| Formula | Space group | System | Theory | Remark | Result |
|---|---|---|---|---|---|
| monoclinic ordered Sn₀.₃₇₅Ge₀.₃₇₅Si₀.₂₅ | Pm, monoclinic | Al_Sn defect (next to 3 Ge and 1 Sn), 1 out of 12 | r²SCAN | - | substitutional energy 0.05 eV |
| HfRhPtIn | I-4m2 | (100) surface, 8.4 Å film | r²SCAN | - | surface energy 1.73 J/m^2 |
| Rb2CdFCl3 | Immm | - | HSE12s | - | calculated min. direct gap 5.460 eV |
| BaRhPtIn2 | P4/nmm | (100) surface, 4.6 Å film | r²SCAN+SOC | doubtful: it includes the strain energy of another functional's geometry | surface energy 0.82 J/m^2 |
| rhombohedral V₃N₂ | R3̄c, rhombohedral | Vac_N⁰ defect, supercell of 40 atoms | HISS | - | D(E) averaged from about 0.4 eV below to about 0.4 eV above EF 0.399 states/eV per atom |
| orthorhombic K₃Ta₂NbO₉ | Cmmm, orthorhombic | V_Ta⁰ defect, supercell of 30 atoms | GGA-PBEsol | - | total spin moment ms of the cell 5 μ_B; maximum local spin moment 0.729 μ_B |
| rhombohedral TiMoC | R3m, rhombohedral | Ta_Mo defect (site 2 of 2), 1 out of 8 | r²SCAN | - | a-axis length 5.973 angstrom; c-axis lattice parameter 14.86 angstrom; ⟨d⟩ from the doped site to its 3 NNs 2.154 angstrom; per-atom volume change ΔV/V0 0.843 % |
| CaAl₂Se₄ | - | (100)-oriented film, slab thickness of about 7 Å, indexed in the ordered cell, Se atoms nearest the surface replaced with S | TASK | - | CBM depth below vacuum 1.87 eV |